r²SCANh run on Li7NbO6 in R3 finished: enthalpy of formation = -2.33 eV per atom
r²SCAN+D4 run on rhombohedral BiSc3Te2 in R-3m finished: enthalpy of formation = -1.20 eV per atom
r²SCAN run on rock-salt lead selenide finished: enthalpy of formation = -0.68 eV per atom; vs experiment: formation enthalpy -99.6 kJ/mol, or -0.516 eV/atom
r²SCAN run on tetragonal CsIr2P2 in I4/mmm finished: enthalpy of formation = -0.76 eV per atom
r²SCAN+rVV10 run on KAlTe2 in I4/mcm finished: enthalpy of formation = -0.95 eV per atom
r²SCAN run on rhombohedral Ce6HoO12 in R-3 finished: enthalpy of formation = -3.77 eV per atom
r²SCAN+rVV10 run on KCdZn2(BO3)2F in P-31c finished: enthalpy of formation = -2.22 eV per atom
r²SCAN run on rhombohedral CuGeAsS in R3m finished: enthalpy of formation = -0.26 eV per atom